1. YbRhIn5 in P4/mmm: r2SCAN unscreened intraband plasma energy 4.54 eV, lowest unscreened intraband plasma energy over electric-field directions 4.00 eV, lowest volume plasmon energy E<sub>p</sub> 12.11 eV, plasmonic figure of merit −ε′/ε″ at 633 nm 0.27, solar absorptivity of the opaque material 36 %, visible transmittance T<sub>vis</sub> at a film thickness of 10 nm 18 %